compound  space group  system  theory  remark  result
C1 Ge3  -  (112̄0) slab, about 7 Å thick ({110} on the underlying cubic axes), with Si for the outermost Ge  optPBE-vdW  -  density of states within about 0.2 eV of the Fermi energy 0.424 states/eV per atom
Ni1 Pd3 Sb8  R3̄, rhombohedral  (0001) slab, 7.4 Å film  HSE  -  density of states within about 0.2 eV of the Fermi energy 0.592 states/eV per atom
Al2 Lu1 Ni1  Cmcm, orthorhombic  (001) slab, 10.2 Å film  HSE  -  density of states within about 0.2 eV of the Fermi energy 0.417 states/eV per atom
C4 Cr2 Nb1 Ta1  R3̄m, rhombohedral  (112̄0) slab, 4.6 Å film  GGA-PBEsol  -  density of states within about 0.2 eV of the Fermi energy 0.675 states/eV per atom; spin polarization P close to the Fermi level 11.90 %; maximum atom-resolved spin moment 0.720 μ_B
Hf1 Nb5 Ta4  P4/mmm, tetragonal  (101) slab, 9.7 Å film  r²SCAN+D3(BJ)-ATM+SOC  -  density of states within about 0.2 eV of the Fermi energy 1.123 states/eV per atom
Ge6 Nb2 Ti1  C222, orthorhombic  (001) slab, 13.5 Å film  HISS  -  density of states within about 0.2 eV of the Fermi energy 0.535 states/eV per atom
ordered GaAs₀.₅Sb₀.₅  P2₁, monoclinic  (100) slab, 11.4 Å film  WC  -  density of states within about 0.2 eV of the Fermi energy 0.233 states/eV per atom
Ir1 O4 Ru1  Cmmm, orthorhombic  (010) slab, 6.3 Å film  LDA  -  density of states within about 0.2 eV of the Fermi energy 0.604 states/eV per atom
Co3 Pt1  I4/mmm, tetragonal  (100) slab, 5.4 Å film  HSE  doubtful: the cells may be in different spin or electronic states, so their differences needn't come from the stated change  density of states within about 0.2 eV of the Fermi energy 0.284 states/eV per atom; spin polarization P close to the Fermi level -13.76 %; maximum atom-resolved spin moment 2.391 μ_B
Ba3 Mg2  P4/mmm, tetragonal  (101) slab, 4.2 Å film  HSE  -  density of states within about 0.2 eV of the Fermi energy 1.464 states/eV per atom
Ru1 Sb2 Sr1  P4/nmm, tetragonal  -  r²SCAN+D3(BJ)-ATM  doubtful  density of states within about 0.2 eV of the Fermi energy 0.371 states/eV per atom
Rh3 Sn4  -  (100) slab, about 12 Å thick, with Co for the outermost Rh  HISS  -  density of states within about 0.2 eV of the Fermi energy 0.358 states/eV per atom; spin polarization P close to the Fermi level -6.30 %; maximum atom-resolved spin moment 1.991 μ_B
La4 Mg3 Sc1  -  (110) slab, about 11 Å thick, with Y for the outermost La  SOGGA  -  density of states within about 0.2 eV of the Fermi energy 1.448 states/eV per atom
Ga1 Mg4 Pt2 Si1  P6̄m2, hexagonal  (112̄0) slab, 8.6 Å film  HSE  -  density of states within about 0.2 eV of the Fermi energy 0.258 states/eV per atom
CaAuZn3  -  (100) film, about 8 Å thick, with Cu for the outermost Au  GGA-PBEsol  -  density of states within about 0.2 eV of the Fermi energy 0.522 states/eV per atom
Co4 Ni1 Pd2  R3m, rhombohedral  (112̄0) slab, 6.4 Å film  LDA  -  density of states within about 0.2 eV of the Fermi energy 1.227 states/eV per atom; spin polarization P close to the Fermi level -68.23 %; maximum atom-resolved spin moment 1.952 μ_B
B1 P2 Ti6  P6̄2m, hexagonal  (101̄0) slab, 5.6 Å film  r²SCAN  -  density of states within about 0.2 eV of the Fermi energy 1.225 states/eV per atom
Mo2 V7 W2  C2/m, monoclinic  (001) slab, 11.4 Å film  r²SCAN+rVV10  -  density of states within about 0.2 eV of the Fermi energy 0.906 states/eV per atom
Pt6 Si1 Y2  C2/m, monoclinic  (100) slab, 9.3 Å film  r²SCAN  -  density of states within about 0.2 eV of the Fermi energy 0.470 states/eV per atom
MoSi2-type Ti2Pd  I4/mmm  -  LDA  -  density of states within about 0.2 eV of the Fermi energy 0.655 states/eV per atom; average band velocity magnitude at EF 4.061 10⁵ m/s
Ag1 Al2 Ni1  P4/mmm, tetragonal  (110) slab, 12.3 Å film  GGA-PBEsol  -  density of states within about 0.2 eV of the Fermi energy 0.284 states/eV per atom
Co2Pt  I41/amd  (001) surface, 5.5 Å film  GGA-PBEsol  -  density of states within about 0.2 eV of the Fermi energy 1.499 states/eV per atom; spin polarization P close to the Fermi level -74.62 %; maximum atom-resolved spin moment 1.987 μ_B
TaIr5  Cmmm  -  HSE12s  -  density of states within about 0.2 eV of the Fermi energy 0.403 states/eV per atom
Ir1 Pd3 Pt4  I4/mmm, tetragonal  (100) slab, 5.8 Å film  GGA-PBEsol  doubtful  density of states within about 0.2 eV of the Fermi energy 1.861 states/eV per atom